r2SCAN+rVV10 with HSE06 band edges run on Pnma Ca2SiO4(100) on P63mc CdSe(11-20) finished: valence offset (film less substrate) = -1.46 eV, conduction offset (film less substrate) = 3.01 eV
r2SCAN+rVV10 with dielectric-dependent hybrid r2SCAN band edges run on cubic GaAs(110)/tetragonal AlInP2(100) [zincblende (110)] heterointerface (remark: not checked against measurements) finished: valence offset (film less substrate) = 0.71 eV, conduction offset (film less substrate) = -0.31 eV; vs experiment: the interface of GaAs with In0.5Al0.5P: valence band offset = 0.62 eV (GaAs's edge is the higher), conduction band offset = 0.31 eV (In0.5Al0.5P's edge is the higher)
r2SCAN+rVV10 with HSE06 band edges run on monoclinic SrSiO3(11-1)/rhombohedral NaYS2(10-11) heterointerface finished: valence offset (film less substrate) = -1.99 eV, conduction offset (film less substrate) = 1.29 eV
r2SCAN+rVV10 with HSE06 band edges run on tetragonal AgAlSe2(110)/rhombohedral RbHoO2(10-11) heterointerface (remark: 4f levels left out) finished: valence offset (film less substrate) = 0.95 eV, conduction offset (film less substrate) = -1.81 eV